DFT results

Crystal; Space group; Case; Functional; Result; lab value
Nb3Rh; Pm-3n; -; DFT-r2SCAN; ΔHf -0.32 eV/atom; -
ScAsTe; P4/nmm; (001)-oriented surface; r²SCAN+rVV10; vacuum work function 5.87 eV; -
Ge3Se4; P212121; -; r²SCAN+rVV10; bulk modulus 28 GPa; -
C16 Zr2Ni; I4/mcm; -; r²SCAN+rVV10; "density 7.37 g/cc; signed distance to the hull of all other phases (positive above) -4 meV/atom; energy of cohesion 5.93 eV/atom; density of states at the Fermi level 0.94 per eV per atom"; density = 7.234 g/cm³ (single crystal, 293 K)